Computed values

gas-phase dissociative electron attachment e⁻ + GaMe(OMe) → Ga(OMe) + CH3⁻ by PBE0-D3(BJ)//ωB97X-D3(BJ) (remark: not checked against measurements) → thermochemical reaction threshold ΔE(0 K) 1.01 eV
the gas-phase dissociative electron attachment e⁻ + TaH2Cl → TaH2⁻ + Cl by r2SCAN-D4//ωB97X-D3(BJ) (remark: not checked against measurements; a ground state's spin is unsure) → thermochemical reaction threshold ΔE(0 K) 4.50 eV
gas-phase dissociative ionization e⁻ + Sc(OMe) → Sc + OCH3⁺ (rearranged) + 2 e⁻ by CCSD(T)//ωB97X-D3(BJ) (remark: not checked against measurements; spin-contaminated) → thermochemical reaction threshold ΔE(0 K) 11.90 eV
the gas-phase dissociative electron attachment e⁻ + Ga(C5Me5)Me2 → GaMe2⁻ + C5Me5 by r2SCAN-D4//ωB97X-D3(BJ) (remark: not checked against measurements) → thermochemical reaction threshold ΔE(0 K) 1.63 eV
the gas-phase dissociative electron attachment e⁻ + SeO2 → SeO + O⁻ by PBE0-D3(BJ)//ωB97X-D3(BJ) (remark: not checked against measurements) → thermochemical reaction threshold ΔE(0 K) 2.53 eV
gas-phase ion-pair formation e⁻ + In(allyl)3 → In(allyl)2⁺ + allyl⁻ + e⁻ by PBE0-D3(BJ)//ωB97X-D3(BJ) (remark: not checked against measurements) → thermochemical reaction threshold ΔE(0 K) 7.36 eV
gas-phase dissociative electron attachment e⁻ + CuH(vtms) → CuH⁻ + SiMe3(vinyl), vtms: vinyltrimethylsilane by r2SCAN-D4//ωB97X-D3(BJ) (remark: not checked against measurements) → thermochemical reaction threshold ΔE(0 K) 0.96 eV
electron-impact ion-pair formation from gas-phase IrO2Cl giving IrOCl⁺ and O⁻ by ωB97M-V//ωB97X-D3(BJ) (remark: not checked against measurements; unsure, as CCSD(T) disagrees) → thermochemical reaction threshold ΔE(0 K) 13.16 eV
gas-phase dissociative ionization e⁻ + Si(GeH3)(OMe)3 → Si(GeH3)(OMe)2⁺ + OCH3 + 2 e⁻ by r2SCAN-D4//ωB97X-D3(BJ) (remark: not checked against measurements) → thermochemical reaction threshold ΔE(0 K) 10.82 eV
gas-phase dissociative ionization e⁻ + nPrOH → nPr⁺ (rearranged) + OH + 2 e⁻, parent molecule: 1-propanol by B2GP-PLYP-D3(BJ)//ωB97X-D3(BJ) (remark: this method's mean absolute error is over its lab check's limit) → thermochemical reaction threshold ΔE(0 K) 11.07 eV
the gas-phase dissociative ionization e⁻ + TiF3(NH2) → TiF2(NH2) + F⁺ + 2 e⁻ by B2GP-PLYP-D3(BJ)//ωB97X-D3(BJ) (remark: not checked against measurements) → thermochemical reaction threshold ΔE(0 K) 23.16 eV
gas-phase dissociative ionization e⁻ + ZrCl3(NMe2) → ZrCl3 + NMe2⁺ + 2 e⁻ by r2SCAN-D4//ωB97X-D3(BJ) (remark: not checked against measurements; a ground state's spin is unsure; the ion is taken intact, though it has a lower isomer) → thermochemical reaction threshold ΔE(0 K) 12.30 eV
gas-phase dissociative attachment (e + Rh(OH) → OH + Rh⁻) by B2GP-PLYP-D3(BJ)//ωB97X-D3(BJ) (remark: not checked against measurements; an atom's spin-orbit lowering may be too small) → thermochemical reaction threshold ΔE(0 K) 1.98 eV
gas-phase dissociative electron attachment e⁻ + AsH2(OEt) → AsH(OEt) + H⁻ by CCSD(T)//ωB97X-D3(BJ) (remark: not checked against measurements) → thermochemical reaction threshold ΔE(0 K) 2.27 eV
gas-phase dissociative electron attachment e⁻ + GeCl2(NCMe) → GeCl2⁻ + MeCN, NCMe: acetonitrile by r2SCAN-D4//ωB97X-D3(BJ) (remark: not checked against measurements) → thermochemical reaction threshold ΔE(0 K) -1.03 eV
electron-impact ion-pair formation from gas-phase HfHCl giving HfCl⁺ and H⁻ by CCSD(T)//ωB97X-D3(BJ) (remark: not checked against measurements) → thermochemical reaction threshold ΔE(0 K) 9.17 eV